First-principles data

HSE03 run on VHfTaC3(110) slab (space group I4mm, #107), t_film = 8.8 Å finished: density of states within about 0.2 eV of the Fermi level = 0.321 states/eV per atom
SG4 run on Mg3Y3IrPt2 (space group P-62m), (10-10) surface, 18.9 Å film finished: density of states within about 0.2 eV of the Fermi level = 0.692 states/eV per atom